According to HSE06+D3, rhombohedral HfZr2S3Se3 (R3, rhombohedral) has an effective mass of electrons of 0.58 m_0.
According to LDA (VWN), a slab cut parallel to the (0001) plane of NbRu3 (approx. thickness 9 Å, Pt instead of the outermost Ru) has a calculated energy band gap of 0.00 eV.
According to HISS, a slab cut parallel to the (010) plane of AcLaS4 (~8 Å thick, indexed on the ordered crystal's axes, outermost Ac replaced by Lu) has an ionization potential (IP) of 5.57 eV.
According to BEEF-vdW, the (110) surface of tetragonal Sc2NiAg (P4/mmm, tetragonal) (4.5 Å thick) has a vacuum work function of 3.41 eV.
According to r2SCAN, the (11-20) surface of rhombohedral ScIn3GaN5 (R3m, rhombohedral) (6.9 Å thick) has a calculated E_g^dir of 1.160 eV.
At the r2SCAN level, a neutral Cu-on-Fe antisite in FeCuO3 (R-3) (40-atom cell) (remark: not the ground state) shows a calculated highest occupied to lowest unoccupied eigenvalue gap of 0.000 eV.
According to r2SCAN, Sr2IrPtSn4 (Amm2) has a bulk elastic modulus of 64 GPa.
At the r2SCAN+rVV10+SOC level, the (110) surface of IrPtGe4 (I41/amd) (8.4 Å film) (remark: doubtful: it includes the strain energy of another functional's geometry) shows a γ_surf of 1.29 J/m2.
According to r2SCAN, a neutral vacancy on the selenium sublattice (site 6 of 6) in a sheet of PdCo2Ta4Se12 (38 atoms/cell) has a conduction band minimum below the vacuum level of 5.29 eV.
According to HSE06, the (101) surface of tetragonal VW4Si3 (I4/mcm, tetragonal) (8.6 Å thick) has an electronic DOS in a window of about ±0.2 eV centered on the Fermi energy of 0.472 states/eV per atom.
According to HSE06, tetragonal HfAuIn (I4/mmm, tetragonal) has an electronic DOS in a window of about ±0.2 eV centered on the Fermi energy of 0.210 states/eV per atom.
At the SCAN level, a neutral P-on-Al antisite (site 4 of 5) in InAl5P3Sb3 (P3m1) (48-atom cell, from the pure elements) (remark: doubtful: it includes the strain energy of another functional's geometry) shows an E_form of 2.13 eV.
According to PBEsol, monoclinic Ba2HgO2Br2 (C2/m, monoclinic) has a Debye characteristic temperature from elastic data of 179.4 K.
At the r2SCAN level, the (100) surface of Hf2WSi2 (P4/mbm) (13.2 Å film) shows an electronic DOS in a window of about ±0.2 eV centered on the Fermi energy of 0.603 states/eV per atom.
At the r2SCAN level, the (001) surface of RhPt (P4/nmm) (7.7 Å film) shows an electronic DOS in a window of about ±0.2 eV centered on the Fermi energy of 1.173 states/eV per atom.
At the r2SCAN level, Co2AuTe4 (I41/amd) shows an a of 7.720 Å and a c of 10.91 Å.